First-principles data

HSE06 + SOC predicts that conduction electrons in willemite-type zinc germanate has a thermopower at 600 K for a doping level of 1e+18 cm⁻³ of -440 uV/K, a thermopower at 600 K for a doping level of 1e+19 cm⁻³ of -247 uV/K and a thermopower at 600 K for a doping level of 1e+20 cm⁻³ of -89 uV/K.

HSE06 + SOC predicts that electrons in BaNbO2N (P4mm) has a thermopower at 600 K for a doping level of 1e+18 cm⁻³ of -591 uV/K, a thermopower at 600 K for a doping level of 1e+19 cm⁻³ of -394 uV/K, a thermopower at 600 K for a doping level of 1e+20 cm⁻³ of -205 uV/K and a thermopower at 600 K for a doping level of 1e+21 cm⁻³ of -51 uV/K.

HSE06 + SOC gives conduction electrons in BaGeTeO6 (P-31c) a thermopower at 600 K for a doping level of 1e+18 cm⁻³ of -492 uV/K, a thermopower at 600 K for a doping level of 1e+19 cm⁻³ of -296 uV/K and a thermopower at 600 K for a doping level of 1e+20 cm⁻³ of -125 uV/K.

r2SCAN + SOC predicts that hole transport in Lu2Zr2O7 (C2/m) has a thermopower at 600 K for a doping level of 1e+18 cm⁻³ of 794 uV/K, a thermopower at 600 K for a doping level of 1e+19 cm⁻³ of 596 uV/K, a thermopower at 600 K for a doping level of 1e+20 cm⁻³ of 398 uV/K and a thermopower at 600 K for a doping level of 1e+21 cm⁻³ of 207 uV/K.

HSE06 + SOC predicts that hole transport in AgInSeS (Cc) has a thermopower at 600 K for a doping level of 1e+18 cm⁻³ of 611 uV/K, a thermopower at 600 K for a doping level of 1e+19 cm⁻³ of 416 uV/K, a thermopower at 600 K for a doping level of 1e+20 cm⁻³ of 240 uV/K and a thermopower at 600 K for a doping level of 1e+21 cm⁻³ of 112 uV/K.

HSE gives holes in A-type Pr2O3 (P-3m1) a thermopower at 600 K for a doping level of 1e+18 cm⁻³ of 835 uV/K, a thermopower at 600 K for a doping level of 1e+19 cm⁻³ of 636 uV/K, a thermopower at 600 K for a doping level of 1e+20 cm⁻³ of 441 uV/K and a thermopower at 600 K for a doping level of 1e+21 cm⁻³ of 260 uV/K.

r2SCAN + SOC predicts that electrons in SbB2O4F (P32) has a thermopower at 600 K for a doping level of 1e+18 cm⁻³ of -742 uV/K, a thermopower at 600 K for a doping level of 1e+19 cm⁻³ of -544 uV/K, a thermopower at 600 K for a doping level of 1e+20 cm⁻³ of -346 uV/K and a thermopower at 600 K for a doping level of 1e+21 cm⁻³ of -152 uV/K.

r2SCAN + SOC gives hole transport in LaOSe (Cmce) (remark: The undoped crystal's own electrons and holes change the coefficient by 10 μV/K or more up to 10¹⁹ per cm³ at 900 K, and the second set's often at heavier doping and lower temperature too. Those values hang on the gap, and on giving electrons and holes the same relaxation time. r2SCAN usually makes a gap too narrow. HSE06 gives these bands a gap of 1.38 eV) a thermopower at 600 K for a doping level of 1e+18 cm⁻³ of 581 uV/K, a thermopower at 600 K for a doping level of 1e+19 cm⁻³ of 386 uV/K, a thermopower at 600 K for a doping level of 1e+20 cm⁻³ of 189 uV/K and a thermopower at 600 K for a doping level of 1e+21 cm⁻³ of 34 uV/K.

r2SCAN + SOC predicts that conduction electrons in SrInAsO (P6_3mc) has a thermopower at 600 K for a doping level of 1e+18 cm⁻³ of -349 uV/K, a thermopower at 600 K for a doping level of 1e+19 cm⁻³ of -168 uV/K and a thermopower at 600 K for a doping level of 1e+20 cm⁻³ of -63 uV/K.

HSE06 + SOC predicts that conduction electrons in NaGaCl4 (sodium tetrachlorogallate) (P2_12_12_1) has a thermopower at 600 K for a doping level of 1e+18 cm⁻³ of -499 uV/K, a thermopower at 600 K for a doping level of 1e+19 cm⁻³ of -303 uV/K and a thermopower at 600 K for a doping level of 1e+20 cm⁻³ of -129 uV/K.

r2SCAN + SOC predicts that conduction electrons in Y3BiO6 (R-3) (remark: The electrons are so heavy that they may hop rather than move in bands, which the calculation assumes) has a thermopower at 600 K for a doping level of 1e+18 cm⁻³ of -749 uV/K, a thermopower at 600 K for a doping level of 1e+19 cm⁻³ of -551 uV/K, a thermopower at 600 K for a doping level of 1e+20 cm⁻³ of -352 uV/K and a thermopower at 600 K for a doping level of 1e+21 cm⁻³ of -143 uV/K.

r2SCAN + SOC gives hole transport in KC6O3NH2Cl2 (P-1) a thermopower at 600 K for a doping level of 1e+18 cm⁻³ of 692 uV/K, a thermopower at 600 K for a doping level of 1e+19 cm⁻³ of 494 uV/K, a thermopower at 600 K for a doping level of 1e+20 cm⁻³ of 295 uV/K and a thermopower at 600 K for a doping level of 1e+21 cm⁻³ of 102 uV/K.

r2SCAN + SOC predicts that hole transport in L12 yttrium trialuminide (remark: The undoped crystal's own electrons and holes change the coefficient by 10 μV/K or more up to 10²¹ per cm³ at 300 K, up to 10²¹ at 600 K and up to 10²¹ at 900 K, and the second set's often at heavier doping and lower temperature too. Those values, of which some even have their sign reversed, hang on the overlap, and on giving electrons and holes the same relaxation time. r2SCAN can close a real gap. HSE06 gives these bands no gap) has a thermopower at 600 K for a doping level of 1e+18 cm⁻³ of 0 uV/K, a thermopower at 600 K for a doping level of 1e+19 cm⁻³ of 0 uV/K, a thermopower at 600 K for a doping level of 1e+20 cm⁻³ of 0 uV/K and a thermopower at 600 K for a doping level of 1e+21 cm⁻³ of -1 uV/K.

HSE06 + SOC gives conduction electrons in CaAl4O7 (calcium dialuminate) (C2/c) a thermopower at 600 K for a doping level of 1e+18 cm⁻³ of -475 uV/K, a thermopower at 600 K for a doping level of 1e+19 cm⁻³ of -280 uV/K and a thermopower at 600 K for a doping level of 1e+20 cm⁻³ of -111 uV/K.

r2SCAN + SOC gives conduction electrons in BaSr3Ge2 (Pmc2_1) (remark: The undoped crystal's own electrons and holes change the coefficient by 10 μV/K or more up to 10¹⁸ per cm³ at 600 K and up to 10¹⁹ at 900 K, and the second set's often at heavier doping and lower temperature too. Those values hang on the gap, and on giving electrons and holes the same relaxation time. r2SCAN usually makes a gap too narrow. HSE06 gives these bands a gap of 0.54 eV) a thermopower at 600 K for a doping level of 1e+18 cm⁻³ of -281 uV/K, a thermopower at 600 K for a doping level of 1e+19 cm⁻³ of -231 uV/K, a thermopower at 600 K for a doping level of 1e+20 cm⁻³ of -94 uV/K and a thermopower at 600 K for a doping level of 1e+21 cm⁻³ of -64 uV/K.

HSE06 + SOC gives electrons in arsenopyrite-type RhP2 (P21/c) a thermopower at 600 K for a doping level of 1e+18 cm⁻³ of -697 uV/K, a thermopower at 600 K for a doping level of 1e+19 cm⁻³ of -535 uV/K, a thermopower at 600 K for a doping level of 1e+20 cm⁻³ of -340 uV/K and a thermopower at 600 K for a doping level of 1e+21 cm⁻³ of -163 uV/K.

r2SCAN + SOC predicts that hole transport in HgC4N3H5Cl2 (P2_1/m) has a thermopower at 600 K for a doping level of 1e+18 cm⁻³ of 747 uV/K, a thermopower at 600 K for a doping level of 1e+19 cm⁻³ of 549 uV/K, a thermopower at 600 K for a doping level of 1e+20 cm⁻³ of 354 uV/K and a thermopower at 600 K for a doping level of 1e+21 cm⁻³ of 176 uV/K.

r2SCAN + SOC gives conduction electrons in Ca2GaGeN (P2_1/m) (remark: The undoped crystal's own electrons and holes change the coefficient by 10 μV/K or more up to 10¹⁹ per cm³ at 300 K, up to 10²⁰ at 600 K and up to 10²⁰ at 900 K, and the second set's often at heavier doping and lower temperature too. Those values, of which some even have their sign reversed, hang on the gap, and on giving electrons and holes the same relaxation time. r2SCAN usually makes a gap too narrow. HSE06 gives these bands a gap of 0.42 eV) a thermopower at 600 K for a doping level of 1e+18 cm⁻³ of 86 uV/K, a thermopower at 600 K for a doping level of 1e+19 cm⁻³ of 46 uV/K, a thermopower at 600 K for a doping level of 1e+20 cm⁻³ of -182 uV/K and a thermopower at 600 K for a doping level of 1e+21 cm⁻³ of -86 uV/K.

HSE06 + SOC predicts that conduction electrons in Ca11Si4O18S (I4/mmm) has a thermopower at 600 K for a doping level of 1e+18 cm⁻³ of -481 uV/K, a thermopower at 600 K for a doping level of 1e+19 cm⁻³ of -286 uV/K and a thermopower at 600 K for a doping level of 1e+20 cm⁻³ of -116 uV/K.

HSE06 + SOC predicts that electrons in AuBS2 (C2/c) has a thermopower at 600 K for a doping level of 1e+18 cm⁻³ of -728 uV/K, a thermopower at 600 K for a doping level of 1e+19 cm⁻³ of -530 uV/K, a thermopower at 600 K for a doping level of 1e+20 cm⁻³ of -332 uV/K and a thermopower at 600 K for a doping level of 1e+21 cm⁻³ of -139 uV/K.

HSE06 + SOC predicts that holes in Sn5O2(PO4)2 (P-1) has a thermopower at 600 K for a doping level of 1e+18 cm⁻³ of 699 uV/K, a thermopower at 600 K for a doping level of 1e+19 cm⁻³ of 501 uV/K, a thermopower at 600 K for a doping level of 1e+20 cm⁻³ of 306 uV/K and a thermopower at 600 K for a doping level of 1e+21 cm⁻³ of 129 uV/K.

HSE06 + SOC gives hole transport in Heusler Ru2NbAl a thermopower at 600 K for a doping level of 1e+18 cm⁻³ of -11 uV/K, a thermopower at 600 K for a doping level of 1e+19 cm⁻³ of 217 uV/K, a thermopower at 600 K for a doping level of 1e+20 cm⁻³ of 192 uV/K and a thermopower at 600 K for a doping level of 1e+21 cm⁻³ of 74 uV/K.

HSE06 + SOC gives conduction electrons in Y3BiO7 (Cmcm) a thermopower at 600 K for a doping level of 1e+18 cm⁻³ of -532 uV/K, a thermopower at 600 K for a doping level of 1e+19 cm⁻³ of -336 uV/K, a thermopower at 600 K for a doping level of 1e+20 cm⁻³ of -156 uV/K and a thermopower at 600 K for a doping level of 1e+21 cm⁻³ of -43 uV/K.

r2SCAN + SOC predicts that conduction electrons in Li5Pt2H9 (I4/mcm) (remark: The undoped crystal's own electrons and holes change the coefficient by 10 μV/K or more up to 10¹⁸ per cm³ at 300 K, up to 10¹⁹ at 600 K and up to 10²⁰ at 900 K, and the second set's often at heavier doping and lower temperature too. Those values hang on the gap, and on giving electrons and holes the same relaxation time. r2SCAN usually makes a gap too narrow. HSE06 gives these bands a gap of 0.78 eV) has a thermopower at 600 K for a doping level of 1e+18 cm⁻³ of -125 uV/K, a thermopower at 600 K for a doping level of 1e+19 cm⁻³ of -170 uV/K and a thermopower at 600 K for a doping level of 1e+20 cm⁻³ of -110 uV/K.

HSE06 + SOC gives hole transport in NaBS2O8 (P2/c) (remark: The holes are so heavy that they may hop rather than move in bands, which the calculation assumes) a thermopower at 600 K for a doping level of 1e+18 cm⁻³ of 757 uV/K, a thermopower at 600 K for a doping level of 1e+19 cm⁻³ of 558 uV/K, a thermopower at 600 K for a doping level of 1e+20 cm⁻³ of 361 uV/K and a thermopower at 600 K for a doping level of 1e+21 cm⁻³ of 171 uV/K.

HSE06 + SOC gives conduction electrons in RhIn3 (P4_2/mnm) a thermopower at 600 K for a doping level of 1e+18 cm⁻³ of -4 uV/K, a thermopower at 600 K for a doping level of 1e+19 cm⁻³ of -4 uV/K, a thermopower at 600 K for a doping level of 1e+20 cm⁻³ of -4 uV/K and a thermopower at 600 K for a doping level of 1e+21 cm⁻³ of -4 uV/K.

r2SCAN + SOC predicts that conduction electrons in Ge3Sb4O12 (I-43d) has a thermopower at 600 K for a doping level of 1e+18 cm⁻³ of -746 uV/K, a thermopower at 600 K for a doping level of 1e+19 cm⁻³ of -548 uV/K, a thermopower at 600 K for a doping level of 1e+20 cm⁻³ of -350 uV/K and a thermopower at 600 K for a doping level of 1e+21 cm⁻³ of -151 uV/K.

r2SCAN + SOC gives holes in Si2Te3S (Cm) (remark: The undoped crystal's own electrons and holes change the coefficient by 10 μV/K or more up to 10¹⁹ per cm³ at 900 K, and the second set's often at heavier doping and lower temperature too. Those values hang on the gap, and on giving electrons and holes the same relaxation time. r2SCAN usually makes a gap too narrow. HSE06 gives these bands a gap of 1.38 eV) a thermopower at 600 K for a doping level of 1e+18 cm⁻³ of 701 uV/K, a thermopower at 600 K for a doping level of 1e+19 cm⁻³ of 504 uV/K, a thermopower at 600 K for a doping level of 1e+20 cm⁻³ of 308 uV/K and a thermopower at 600 K for a doping level of 1e+21 cm⁻³ of 124 uV/K.

HSE06 + SOC predicts that conduction electrons in La4N2Se3 (C2/c) has a thermopower at 600 K for a doping level of 1e+18 cm⁻³ of -628 uV/K, a thermopower at 600 K for a doping level of 1e+19 cm⁻³ of -430 uV/K, a thermopower at 600 K for a doping level of 1e+20 cm⁻³ of -233 uV/K and a thermopower at 600 K for a doping level of 1e+21 cm⁻³ of -54 uV/K.

HSE06 + SOC predicts that hole transport in Li(H2SeO3)(HSeO3) (lithium trihydrogen selenite) (Pc) has a thermopower at 600 K for a doping level of 1e+18 cm⁻³ of 743 uV/K, a thermopower at 600 K for a doping level of 1e+19 cm⁻³ of 544 uV/K, a thermopower at 600 K for a doping level of 1e+20 cm⁻³ of 347 uV/K and a thermopower at 600 K for a doping level of 1e+21 cm⁻³ of 159 uV/K.

HSE06 + SOC gives hole transport in NaCdAs (Pnma) a thermopower at 600 K for a doping level of 1e+18 cm⁻³ of -92 uV/K, a thermopower at 600 K for a doping level of 1e+19 cm⁻³ of 280 uV/K, a thermopower at 600 K for a doping level of 1e+20 cm⁻³ of 196 uV/K and a thermopower at 600 K for a doping level of 1e+21 cm⁻³ of 77 uV/K.

r2SCAN + SOC gives hole transport in Ag2HgSnSeS3 (Cm) (remark: The undoped crystal's own electrons and holes change the coefficient by 10 μV/K or more up to 10¹⁸ per cm³ at 300 K, up to 10¹⁹ at 600 K and up to 10²⁰ at 900 K, and the second set's often at heavier doping and lower temperature too. Those values, of which some even have their sign reversed, hang on the gap, and on giving electrons and holes the same relaxation time. r2SCAN usually makes a gap too narrow. HSE06 gives these bands a gap of 0.83 eV) a thermopower at 600 K for a doping level of 1e+18 cm⁻³ of -101 uV/K, a thermopower at 600 K for a doping level of 1e+19 cm⁻³ of 287 uV/K, a thermopower at 600 K for a doping level of 1e+20 cm⁻³ of 278 uV/K and a thermopower at 600 K for a doping level of 1e+21 cm⁻³ of 133 uV/K.